Simulation summary

Mg2C in P-3m1 by DFT-PBEsol → formation energy per atom 0.5 eV per atom
Au6Ag5In(001) surface in Immm, 18.2 Å thick layer by AM05 (remark: doubtful: it includes the strain energy of another functional's geometry) → surface energy σ 1.3 J m-2
BaAgSn(100) surface in P4/nmm, 9.7 Å thick layer by DFT-PBEsol → surface energy σ 0.6 J m-2
BeSe in P-3m1 by r2SCAN+D3(BJ) → bulk modulus K 37 GPa [measured: BeSe (zincblende, F-43m): bulk modulus = 92 GPa]
Y3AlC3 in Pmma, point defect Cd(Al), on 1 of 4 sublattice sites by DFT-PBEsol → density of states within about 0.4 eV of the Fermi energy 0.320 states/eV per atom
YbCu4Al8 in Immm, point defect Yb(Al)^0 (14-fold site), 26-atom supercell by DFT-r2SCAN → average nearest-neighbor outward relaxation at the defect site 0.055 Å, maximum host-atom displacement 0.126 Å
ordered TiIn0.8Al0.2(101) surface in P4/mmm, 11.6 Å thick layer by DFT-HSE06 (remark: doubtful: it includes the strain energy of another functional's geometry) → surface energy σ 1.8 J m-2
Hg3S2Se(010) surface in Cmc2_1, 7.3 Å thick layer by DFT-HSE06 → conduction band minimum below the vacuum level 4.5 eV
Sr4Zn3Si in Pmm2, point defect Va(Zn)^0 (site 3 of 3), 32-atom host supercell, chemical potentials taken from the elemental phases by DFT-HSE06 (remark: doubtful: it includes the strain energy of another functional's geometry) → formation enthalpy 0.6 eV
Rb2KCu3AsP in R3m by MS1 → volume per atom 27 A^3/atom
Ca5N2SeS in Cm by SevenNet-0 (machine-learned potential) → volume per atom 22 A^3/atom
SrInP(100) surface in P4/nmm, 10.7 Å thick layer by vdW-DF-C09 → work function φ 3.2 eV